{"formula": "gallium zinc oxide (amorphous, 1 Ga per 2 Zn)", "case": "Zn atom (with a share of the trapped electrons; neighbours O at 2.02, 2.12 and 2.18 Å; nearest metal Ga at 2.40 Å; 1.76 Å from the defect) at an O vacancy holding one H (charge -1; as H on metal; the missing O was bonded to 2 Ga and 1 Zn; nearest metals Zn at 1.8 Å, Ga at 1.9 Å, Ga at 2.1 Å, Zn at 2.7 Å and Ga at 3.4 Å)", "xc": "r²SCAN", "remark": "a learned potential made the glass; metals trap two of the electrons, and in HSE06 such forms are almost never as stable as charge +1", "defect-induced increase in the s-electron population of the atom's sphere": 0.09}
{"formula": "indium gallium oxide (amorphous, 1 In per 2 Ga)", "case": "In atom (with a share of the trapped electrons; neighbours O at 2.13, 2.18, 2.23, 2.25 and 2.55 Å; nearest metal In at 2.86 Å; 4.11 Å from the defect) at an O vacancy holding one H (charge -1; as H on metal; the missing O was bonded to 3 Ga; nearest metals Ga at 1.9 Å, Ga at 2.1 Å, Ga at 2.4 Å, Ga at 2.7 Å and Ga at 3.4 Å)", "xc": "r²SCAN", "remark": "a learned potential made the glass; it may ionize in a larger cell; metals trap two of the electrons, and in HSE06 such forms are almost never as stable as charge +1", "defect-induced increase in the s-electron population of the atom's sphere": 0.08}
{"formula": "amorphous In-Ga-Zn oxide (In:Ga:Zn = 2:1:3)", "case": "In atom (with a share of the trapped electrons; neighbours O at 2.18, 2.24, 2.30 and 2.30 Å; nearest metal Zn at 3.05 Å; 1.75 Å from the defect) at an O vacancy (charge 0; the missing O was bonded to 2 In and 1 Zn; nearest metals In at 1.7 Å, In at 2.2 Å, Zn at 2.4 Å, In at 3.0 Å and In at 3.1 Å)", "xc": "r²SCAN", "remark": "a learned potential made the glass", "defect-induced increase in the s-electron population of the atom's sphere": 0.15}
{"formula": "amorphous 2:3:1 indium-gallium-zinc oxide", "case": "Ga atom (with a share of the trapped electrons; neighbours O at 1.88, 1.88 and 2.07 Å; nearest metal In at 2.72 Å; 1.45 Å from the defect) at an O vacancy (charge 0; the missing O was bonded to 2 In and 1 Ga; nearest metals Ga at 1.5 Å, In at 2.4 Å, In at 2.5 Å, Zn at 2.9 Å and Ga at 2.9 Å)", "xc": "r²SCAN", "remark": "a learned potential made the glass", "defect-induced increase in the s-electron population of the atom's sphere": 0.13}
{"formula": "indium gallium oxide (amorphous, 1 In per 1 Ga)", "case": "Ga atom (with a share of the trapped electrons; neighbours O at 1.85, 1.89 and 1.96 Å; nearest metal In at 2.63 Å; 1.43 Å from the defect) at an O vacancy (charge 0; the missing O was bonded to 1 In and 2 Ga; nearest metals Ga at 1.4 Å, In at 1.9 Å, Ga at 2.2 Å, In at 3.6 Å and Ga at 3.7 Å)", "xc": "r²SCAN", "remark": "a learned potential made the glass", "defect-induced increase in the s-electron population of the atom's sphere": 0.10}
{"formula": "amorphous InGaZnO4 (cooled at 3 K/ps)", "case": "In atom (with a share of the trapped electrons; neighbours O at 2.22, 2.27, 2.34 and 2.39 Å; H at 2.12 Å; nearest metal In at 2.84 Å; 1.73 Å from the defect) at an O vacancy holding one H (charge -1; as H on metal; the missing O was bonded to 2 In and 2 Zn; nearest metals In at 1.7 Å, Zn at 1.9 Å, In at 2.1 Å, Zn at 2.4 Å and Ga at 3.4 Å)", "xc": "r²SCAN", "remark": "a learned potential made the glass; it may ionize in a larger cell; metals trap two of the electrons, and in HSE06 such forms are almost never as stable as charge +1", "defect-induced increase in the s-electron population of the atom's sphere": 0.11}
{"formula": "amorphous In-Ga-Zn oxide (In:Ga:Zn = 1:1:4)", "case": "In atom (with a share of the trapped electrons; neighbours O at 2.15, 2.23, 2.29 and 2.31 Å; nearest metal Zn at 2.72 Å; 1.51 Å from the defect) at an O vacancy (charge 0; the missing O was bonded to 2 In and 2 Zn; nearest metals In at 1.5 Å, Zn at 1.8 Å, Zn at 2.2 Å, Ga at 3.0 Å and In at 3.1 Å)", "xc": "r²SCAN", "remark": "a learned potential made the glass", "defect-induced increase in the s-electron population of the atom's sphere": 0.13}
{"formula": "amorphous In-Ga-Zn oxide (In:Ga:Zn = 1:4:1)", "case": "Zn atom (with a share of the trapped electrons; neighbours O at 1.92, 1.99 and 2.04 Å; nearest metal Zn at 2.51 Å; 1.68 Å from the defect) at an O vacancy (charge 0; the missing O was bonded to 1 In, 1 Ga and 2 Zn; nearest metals Zn at 1.7 Å, In at 1.7 Å, Zn at 1.8 Å, Ga at 2.4 Å and Ga at 3.6 Å)", "xc": "r²SCAN", "remark": "a learned potential made the glass", "defect-induced increase in the s-electron population of the atom's sphere": 0.06}